Computed values

With r2SCAN, we obtain for a Ga atom (neighbours O at 1.75, 1.77 and 1.79 Å; nearest metal Zn at 3.19 Å; 2.48 Å from the defect) at an O vacancy (charge +2; the missing O was bonded to 2 In and 1 Ga; nearest metals In at 2.4 Å, Ga at 2.5 Å, In at 2.6 Å, Ga at 3.2 Å and In at 3.4 Å) in amorphous InGaZnO4 of low density (5.24 g/cm³) (remark: such values missed their lab check; a learned potential made the glass) a ⁷¹Ga C_Q of 61.9 MHz and an electric field gradient asymmetry parameter of 0.32.
Calculations on a Ga atom (bonded to 5 O; 3.20 Å from the defect) at interstitial H (charge -1; as a hydroxyl; nearest metals Ga at 2.3 Å, Ga at 2.4 Å, In at 2.6 Å, Ga at 2.8 Å and Ga at 3.0 Å) in amorphous ternary oxide containing indium and gallium in a mole ratio of 1 to 5 with LAK on r2SCAN geometries (remark: such values missed their lab check; a learned potential made the glass; metals trap two of the electrons, and in HSE06 such forms are almost never as stable as charge +1) yield a ⁷¹Ga C_Q of -16.1 MHz.
With HSE06 on r2SCAN geometries, we obtain for a Ga atom (bonded to 4 O; 3.90 Å from the defect) at interstitial H (charge -1; as H on metal; nearest metals Ga at 1.7 Å, Zn at 1.8 Å, Zn at 2.7 Å, Ga at 3.0 Å and Ga at 3.1 Å) in amorphous In-Ga-Zn oxide (In:Ga:Zn = 2:2:1) (remark: such values missed their lab check; a learned potential made the glass; usually not the lowest form at this charge) a ⁷¹Ga C_Q of 31.4 MHz.
Calculations on a Ga atom (bonded to 5 O at 1.84 to 2.06 Å) in amorphous multicomponent oxide with In, Ga and Zn cations in a mole ratio of 5:1:3 (defect-free, quenched sample 3) with HSE06 on r2SCAN geometries (remark: such values missed their lab check; a learned potential made the glass) yield a ⁷¹Ga C_Q of -15.0 MHz.
With r2SCAN with semicore states, we obtain for a Ga atom (bonded to 4 O at 1.78 to 1.92 Å) in amorphous In-Ga-Zn oxide (In:Ga:Zn = 1:3:6) (defect-free, quenched sample 2) (remark: such values missed their lab check; a learned potential made the glass) a ⁷¹Ga C_Q of -23.2 MHz.
Calculations on a Ga atom (with a share of the trapped electrons; neighbours O at 1.85, 1.97 and 2.01 Å; nearest metal Ga at 2.58 Å; 1.45 Å from the defect) at an O vacancy (charge 0; the missing O was bonded to 3 Ga; nearest metals Ga at 1.4 Å, Ga at 1.5 Å, Ga at 2.1 Å, Ga at 3.2 Å and Ga at 3.3 Å) in amorphous Ga-Zn oxide (Ga:Zn = 5:1) with LAK on r2SCAN geometries (remark: such values missed their lab check; a learned potential made the glass) yield a ⁷¹Ga C_Q of -30.7 MHz and an electric field gradient asymmetry parameter of 0.25.
Calculations on a Ga atom (bonded to 4 O; 2.77 Å from the defect) at an O vacancy (charge +2; the missing O was bonded to 1 In, 1 Ga and 1 Zn; nearest metals Zn at 1.7 Å, Ga at 2.0 Å, In at 2.3 Å, Ga at 2.6 Å and Ga at 2.8 Å) in amorphous multicomponent oxide with In, Ga and Zn cations in a mole ratio of 1:3:2 with r2SCAN (remark: such values missed their lab check; a learned potential made the glass) yield a ⁷¹Ga C_Q of -17.7 MHz and an electric field gradient asymmetry parameter of 0.54.
Calculations on a Ga atom (bonded to 4 O; 3.92 Å from the defect) at an O vacancy holding two H (charge +2; as one H on metal and a hydroxyl; the missing O was bonded to 2 Ga and 1 Zn; nearest metals Ga at 1.4 Å, Zn at 1.9 Å, Ga at 2.3 Å, Zn at 3.6 Å and Zn at 3.6 Å) in amorphous ternary oxide containing gallium and zinc in a mole ratio of 1 to 5 with HSE06 on r2SCAN geometries (remark: such values missed their lab check; a learned potential made the glass; includes a lasting rearrangement of the glass; the sign means little, as η is near 1) yield a ⁷¹Ga C_Q of 12.3 MHz.
With r2SCAN, we obtain for a Ga atom (bonded to 4 O; 3.39 Å from the defect) at interstitial H (charge +1; as a hydroxyl; nearest metals Ga at 2.4 Å, Ga at 2.5 Å, Ga at 3.0 Å, Ga at 3.3 Å and Ga at 3.4 Å) in amorphous Ga2O3 (remark: such values missed their lab check; a learned potential made the glass) a ⁷¹Ga C_Q of 21.1 MHz and an electric field gradient asymmetry parameter of 0.81.
With r2SCAN, we obtain for a Ga atom (bonded to 4 O at 1.83 to 1.91 Å) (the lower in coupling of 2 such) in amorphous Ga-Zn oxide (Ga:Zn = 2:1) (defect-free, quenched sample 2) (remark: such values missed their lab check; a learned potential made the glass) a ⁷¹Ga C_Q of -21.0 MHz and an electric field gradient asymmetry parameter of 0.19.
Calculations on a Ga atom (bonded to 4 O; 3.27 Å from the defect) at interstitial H (charge +1; as a hydroxyl; nearest metals Zn at 2.3 Å, Ga at 2.5 Å, In at 2.7 Å, Zn at 2.8 Å and Ga at 3.0 Å) in amorphous multicomponent oxide with In, Ga and Zn cations in a mole ratio of 1:2:1 with LAK on r2SCAN geometries (remark: such values missed their lab check; a learned potential made the glass; includes a lasting rearrangement of the glass) yield a ⁷¹Ga C_Q of 16.0 MHz.
Calculations on a Ga atom (bonded to 4 O; 2.99 Å from the defect) at an O vacancy holding one H (charge -1; as H on metal; the missing O was bonded to 3 In; nearest metals In at 1.7 Å, In at 2.1 Å, In at 2.3 Å, Ga at 3.0 Å and Zn at 3.1 Å) in amorphous multicomponent oxide with In, Ga and Zn cations in a mole ratio of 4:2:3 with HSE06 on r2SCAN geometries (remark: such values missed their lab check; a learned potential made the glass; it may ionize in a larger cell; metals trap two of the electrons, and in HSE06 such forms are almost never as stable as charge +1) yield a ⁷¹Ga C_Q of 6.9 MHz.